Calculated properties

r²SCAN+rVV10 gives Hf(NEt2)4 adsorbed on bare β-Mo2N(001) (molecular adsorbate, areal density 0.69 nm⁻²) (remark: the surface is metastable, as it has a lower form) a largest-magnitude change in C-H bond length on adsorption (signed) of 0.025 Å.
r²SCAN+rVV10 gives Sn(NMe2)4 adsorbed on bare amorphous InGaZnO4 (molecular adsorbate, areal density 0.86 nm⁻²) (remark: one small patch, and a learned potential made the glass) a largest-magnitude change in C-H bond length on adsorption (signed) of -0.015 Å.